Calculated properties

Within optB88-vdW//r2SCAN+rVV10, the reaction MoOCl4* + H2 → MoHCl4(OH)* on amorphous Ta2O5 (4.7 OH/nm²) after dissociative adsorption of MoCl5 to MoCl4* and Cl* (one surface O transferred to Mo in the relaxed product) (1.27 nm² of surface per supercell) (remark: not checked against measurements; one patch of a glass that a learned potential made; the precursor's own reaction is doubtful; the reference surface relaxed to a lower form; the slab has a lower form) is found to have a reaction energy to the adsorbed products, relative to the separated reactants of 0.92 eV.

The reaction Si2H5* → SiH2* + SiH3* (decomposition of an adsorbed fragment; the group's SiH3 moves to a surface Ge atom that is three or more bonds from its site, and its Si atom bonds to a surface Ge atom that is two bonds from its site) at the two atoms of one dimer (Ge-Si2H5 and Ge-H) on otherwise unpassivated Si(001)-(2×1) with Ge in the topmost layer (slab model with a 2.36 nm² lateral cell) was studied in r2SCAN+rVV10 (remark: not checked against measurements), where its reaction energy to the product, at the best site found equals -0.50 eV.